Calculated properties

Formula & Space group & Method & Band gap narrowing due to parallel spin alignment (HSE06) [eV] & HSE06 electronic gap with all magnetic moments aligned parallel [eV] \\
\hline
Cr$_{3}$Sb$_{2}$AsO$_{12}$ & Cmmm & DFT-HSE06 & 0.98 & 1.56 \\
caesium manganese chloride & Pm-3m & DFT-HSE06 & 1.71 & 3.54 \\
BiFeF$_{6}$ & R-3 & DFT-HSE06 & 0.36 & 3.83 \\
KCr$_{3}$O$_{8}$ & C2/m & DFT-HSE06 & 0.33 & 2.80 \\
Cs$_{2}$NiSnF$_{6}$ & Fm-3m & DFT-HSE06 & 0.39 & 4.23 \\
Cs$_{2}$FeF$_{6}$ & I4/mmm & DFT-HSE06 & 0.10 & 2.26 \\
KLi$_{2}$FeF$_{6}$ & I4mm & DFT-HSE06 & 0.69 & 3.80 \\
TlMnF$_{4}$ & C2/c & DFT-HSE06 & 0.17 & 3.57 \\